With MACE-MPA-0 (machine-learned potential), we obtain for As1 Ga5 N2 P2 (R3m) an elastic stiffness c44 of 37.86 GPa, a VRH Poisson's ratio of 0.306, a Vickers hardness H_V from an empirical formula of 5.940 GPa, a polycrystalline longitudinal elastic wave velocity v_l of 5.401 km s⁻¹, a polycrystalline transverse sound velocity of 2.854 km s⁻¹ and a Debye temperature from elastic constants of 364.8 K.
Calculations on O8 Sr6 Zr1 (Fm-3m) with CAM-B3LYP yield a computed smallest direct gap of 8.368 eV.